DFT results

With GGA-PBE, we obtain for Mg2HfSiO6 (R3) (remark: doubtful) a direction-averaged hole mass m_h (harmonic mean) of 3.024 m_0. Calculations on O6 Pb2 Ti1 Zr1 (P4/mmm) with rSCAN (remark: doubtful: it includes the strain energy of another functional's geometry) yield a ΔE_f of -2.63 eV/atom. Calculations on InBi (Pmmn) (-1% biaxial strain in the (001) plane) with RPBE+D3 yield a density of states at the Fermi level of 0.426 states/eV per atom. With GW (G₀W₀@PBE), we obtain for cubic perovskite AgTaO3 (+4.5% biaxial strain in the (001) plane, other dimensions held) a computed band gap E_g of 2.30 eV. With SevenNet-0 (machine-learned potential), we obtain for a free-standing 2D crystal of Mo1 O6 W1 (remark: without LO-TO splitting) a highest-frequency Γ mode without LO–TO splitting of 1007 cm⁻¹. With vdW-DF-cx, we obtain for hcp Cu a density of electronic states g(E) within roughly 0.2 eV on either side of the Fermi level of 0.312 states/eV per atom and a Fermi velocity averaged over the Fermi surface of 10.27 10⁵ m/s. With MACE-MPA-0 (machine-learned potential), we obtain for Cu1 Ti1 (P-6m2) (-2.4% biaxial strain in the (0001) plane) a lowest Γ-point phonon frequency excluding acoustic modes (imaginary reported as negative) of 110.8 cm⁻¹. With GGA-PBE, we obtain for Al5 In1 P6 (Cm) (on the lattice of GaAl5P6) a direction-averaged hole mass m_h (harmonic mean) of 0.433 m_0. With GFN1-xTB (tight binding), we obtain for Mo1 S8 W3 (Imm2) (+0.8% biaxial strain in the (001) plane) a CBM effective mass of 0.80 m_0. With GGA-PBE, we obtain for spinel CdIn2O4 (remark: doubtful) a Poisson's ratio ν_H in the Hill approximation of 0.343 and a polycrystalline longitudinal sound velocity of 5.287 km s⁻¹. With vdW-DF2, we obtain for Ag1 Al1 Cu1 (P3m1) (+2.4% uniaxial strain along [0001], other dimensions held) a density of electronic states g(E) within roughly 0.2 eV on either side of the Fermi level of 0.298 states/eV per atom and a Fermi velocity averaged over the Fermi surface of 9.755 10⁵ m/s. With DFT-LDA, we obtain for InGaPAs (R3m) (+2.4% biaxial strain in the (0001) plane, other dimensions held) a strain-induced change in total energy of 12.53 meV/atom and a mean in-plane stress σ_∥ (positive = tensile) of 3.505 GPa.